Calculated properties

Within HSEsol, CuAlSiSe4 (P222) is found to have a magnetic moment per atom of 0.00 μ_B/atom.
LuSi (Pnma) was studied in r2SCAN meta-GGA, where its magnetic moment per atom equals 0.00 μ_B/atom.
GdCuOSe (P4/nmm) was studied in DFT (PBE), where its magnetic moment per atom equals 0.00 μ_B/atom.
Within r2SCAN meta-GGA, NaCu2GeTe4 (I-42m) is found to have a magnetic moment per atom of 0.00 μ_B/atom.
CaO2 (calcium peroxide) (Immm) was studied in r2SCAN meta-GGA, where its magnetic moment per atom equals 0.00 μ_B/atom.
RbBaAgC4 (I4mm) was studied in r2SCAN meta-GGA, where its magnetic moment per atom equals 0.00 μ_B/atom.
Sc2SbS (R-3m) was studied in DFT (PBE), where its magnetic moment per atom equals 0.00 μ_B/atom.
TlVF6 (R-3) was studied in r2SCAN meta-GGA, where its magnetic moment per atom equals 0.00 μ_B/atom.
Within r2SCAN+U, BeMnAlO4 (P21) is found to have a magnetic moment per atom of 0.00 μ_B/atom.
Within r2SCAN+U, LaScF6 (Fm-3m) is found to have a magnetic moment per atom of 0.00 μ_B/atom.
Within r2SCAN meta-GGA, Li2NdSn (Fm-3m) (remark: 4f moments left out) is found to have a magnetic moment per atom of 0.00 μ_B/atom.
Ag3Ta4O12 (Im-3) was studied in r2SCAN meta-GGA, where its magnetic moment per atom equals 0.05 μ_B/atom.